Simulation summary

- a-InGaZnO4 (low density, 5.53 g/cc), Ga atom (bonded to 4 O; 2.92 Å from the defect) at interstitial H (charge +1; as a hydroxyl; nearest metals Zn at 2.4 Å, In at 2.6 Å, In at 2.7 Å, Ga at 2.9 Å and In at 3.4 Å): LAK on r²SCAN geometries (remark: such values missed their lab check; a learned potential made the glass; includes a lasting rearrangement of the glass) quadrupole coupling C_Q of ⁷¹Ga -12.3 MHz
- amorphous-phase Ga2O3, Ga atom (bonded to 5 O; 3.50 Å from the defect) at interstitial H (charge +1; as a hydroxyl; nearest metals Ga at 2.5 Å, Ga at 2.7 Å, Ga at 2.8 Å, Ga at 2.8 Å and Ga at 2.8 Å): r2SCAN (remark: such values missed their lab check; a learned potential made the glass) quadrupole coupling C_Q of ⁷¹Ga 16.0 MHz, field-gradient asymmetry η 0.51